GW (G0W0@HSE06) gives AgLa3S7Si [P63] (start: HSE06) a calculated bandgap of 3.10 eV. DFT-HSE06 predicts that Mg2GeSe4 [Pnma] has a calculated E_g (direct) of 2.54 eV and a calculated fundamental gap including spin–orbit effects of 2.28 eV. Experimentally, it has a band gap of 2.02 eV (orthorhombic, single crystal). r2SCAN+U gives rutile titanium dioxide a formation enthalpy of -3.29 eV/atom. In the lab, it shows a formation enthalpy of -944 kJ/mol (rutile, 298 K). r2SCAN+rVV10 gives the (0001) surface plane of Nb5S8 (niobium sulfide) [P312] a surface formation energy of 0.23 J m⁻². DFT-r2SCAN gives C4H4N8 [P21/c] a modulus of rigidity (G) of 7 GPa and an elastic modulus of 17 GPa. DFT-r2SCAN gives InN4PZn2 [Pmn21] a degree of flatness of the equilibrium particle shape of 1.3, a fractional area of the dominant set of symmetry-equivalent faces on the Wulff polyhedron of 34 % and an average surface energy of the equilibrium crystal shape of 1.61 J m⁻². DFT-r2SCAN predicts that BaGe3 (barium germanide) [I4/mmm] (non-spin-polarized) has a formation enthalpy of -0.33 eV/atom. the study of doping limits (r2SCAN+rVV10, against HSE06's band edges) gives Ca3SbAs [Pmmn] an E_C − E_F at the n-type doping limit of -0.29 eV.